At the DD-PBE0 on HSE06 geometries level, a complex of Hf-site W and a vacancy on the O sublattice (W_Hf–V_O) in HfZrO4 (No. 7) (polar orthorhombic phase, Hf and Zr in alternate (001) planes, charge -1, spin 1/2, on the O site with 1 Hf and 2 Zr at a mean 2.11 Å, about C1 symmetry, nucleus: Zr with 7 O at 2.03 to 2.32 Å, 3.44 Å from the atom with the most spin) (remark: this charge is never the stable one; the ground state is unsure) shows a site spin magnetisation (Voronoi-cell integration) of 0.008 electrons. At the r2SCAN on HSE06 geometries level, a complex of a Pt substitutional and a Na interstitial defect (Pt_Si–Na_i) in diamond cubic Si (No. 227) (charge 0, spin 1/2, about C1 symmetry, nucleus: Si with 1 Pt at 2.33 Å and 3 Si at 2.33 to 2.38 Å, 2.33 Å from the atom with the most spin) (remark: the ground state is unsure) shows a site spin magnetisation (Voronoi-cell integration) of 0.142 electrons. At the PBEsol on HSE06 geometries level, Al on Si's site next to vanadium (V, which isn't a vacancy) on Si's site in 4H-SiC (P63mc) (4H polytype, charge -1, spin 1/2, on the hexagonal site of Si and the quasi-cubic site of Si, about Cs symmetry, nucleus: Si with 4 C at 1.85 to 1.90 Å, 3.11 Å from the atom with the most spin, mean of 2 alike) shows a site spin magnetisation (Voronoi-cell integration) of 0.011 electrons. According to PBEsol on HSE06 geometries, a complex of Hf-site Lu and Hf-site W (Lu_Hf–W_Hf) in monoclinic HfO2 (charge -1, spin 1, about C1 symmetry, nucleus: Hf with 7 O at 2.04 to 2.24 Å, 3.4 Å from the atom with the most spin) has a site spin magnetisation (Voronoi-cell integration) of 0.008 electrons. According to DD-PBE0 on HSE06 geometries, a complex of P-site O and a vacancy on the Ga sublattice (O_P–V_Ga) in zinc blende GaP (No. 216) (charge -1, spin 1/2, about C1 symmetry, nucleus: P with 3 Ga at 2.33 to 2.37 Å, with the most spin) has a site spin magnetisation (Voronoi-cell integration) of 0.358 electrons. According to PBEsol on HSE06 geometries, a complex of P-site O and In-site Si (O_P–Si_In) in zinc blende InP (No. 216) (charge +1, spin 1/2, about Cs symmetry, nucleus: In with 4 P at 2.55 to 2.58 Å, 4.17 Å from the atom with the most spin, mean of 2 alike) (remark: this charge is never the stable one) has a site spin magnetisation (Voronoi-cell integration) of 0.008 electrons. At the HSE06 level, a complex of La-site Sr and La-site Y (Sr_La–Y_La) in hexagonal La2O3 (No. 164) (charge 0, spin 1/2, about C1 symmetry, nucleus: La with 7 O at 2.37 to 2.76 Å, 4.42 Å from the atom with the most spin) (remark: a lower, rearranged state exists) shows a site spin magnetisation (Voronoi-cell integration) of 0.001 electrons, an integrated p spin density inside the atomic PAW sphere of 0.002 electrons, a d-orbital spin population in the atom's PAW sphere of -0.001 electrons and a f-orbital spin population in the atom's PAW sphere of 0.001 electrons. According to r2SCAN on HSE06 geometries, a Ti substitutional (Ti_C) in diamond (C) (charge +1, spin 1/2, about C1 symmetry, nucleus: C with 4 C at 1.52 to 1.55 Å, 3.86 Å from the atom with the most spin, the lower in isotropic coupling's size of 2 such) has a site spin magnetisation (Voronoi-cell integration) of 0.023 electrons. According to PBEsol on HSE06 geometries, a complex of Ga-site Li and Ga-site Zn (Li_Ga–Zn_Ga) in monoclinic Ga2O3 (charge 0, spin 1/2, on the Ga site with 4 O at a mean 1.84 Å and the Ga site with 4 O at a mean 1.84 Å, about C1 symmetry, nucleus: Ga with 6 O at 1.96 to 2.09 Å, 3.28 Å from the atom with the most spin) has a site spin magnetisation (Voronoi-cell integration) of -0.001 electrons. According to HSE06, a complex of O-site C and Al-site Si (C_O–Si_Al) in α-Al2O3 (charge +1, spin 1, about C1 symmetry, nucleus: Si with 5 O at 1.78 to 1.92 Å and 1 C at 1.83 Å, part of the defect, 1.83 Å from the atom with the most spin) has a site spin magnetisation (Voronoi-cell integration) of 0.006 electrons, a s-orbital spin population in the atom's PAW sphere of -0.008 electrons, an integrated p spin density inside the atomic PAW sphere of -0.010 electrons and a d-orbital spin population in the atom's PAW sphere of 0.007 electrons. According to HSE06, Mg-site Hf (Hf_Mg) in B1 MgO (charge 0, spin 1, about C2h symmetry, nucleus: Mg with 6 O at 2.07 to 2.11 Å, 3.05 Å from the atom with the most spin, mean of 2 alike) has a site spin magnetisation (Voronoi-cell integration) of 0.010 electrons, a s-orbital spin population in the atom's PAW sphere of 0.002 electrons and a d-orbital spin population in the atom's PAW sphere of 0.001 electrons. At the DD-PBE0 on HSE06 geometries level, a Pt substitutional (Pt_Ge) in alpha-Ge (at the measured lattice, charge +1, spin 1/2, about C3v symmetry, nucleus: Pt with 4 Ge at 2.41 Å, part of the defect and with the most spin) (remark: sensitive to the k-mesh) shows a site spin magnetisation (Voronoi-cell integration) of 0.216 electrons.